tetragonal Os$_2$Al$_3$ (space group I4/mmm, no. 139), isolated 0.88 nm thick (110) slab, 4 atomic layers, 300 K, current along [1-1-1] by PBEsol + non-self-consistent spin-orbit coupling on rescaled r²SCAN geometries (remark: not checked against measurements) → ballistic conductance per width (Fermi level shifted by -0.2 eV) 4.70 G₀/nm, ballistic conductance per width (Fermi level shifted by -0.1 eV) 5.07 G₀/nm, ballistic conductance per width (Fermi level shifted by +0.1 eV) 3.47 G₀/nm, ballistic conductance per width (Fermi level shifted by +0.2 eV) 2.94 G₀/nm
gas-phase oxidative addition RhCp + PH3 → RhH(PH2)Cp by CCSD(T)//ωB97X-D3(BJ) (remark: the same calculation in ωB97M-V missed its lab check on activation energies; one step's saddle wasn't found in DFT; its basis overbinds saddles with such heavy atoms, so the barrier is probably too low) → transition-state enthalpy at 298 K (relative to the separated reactants, triplet path, step 2 of 2) -128.3 kJ/mol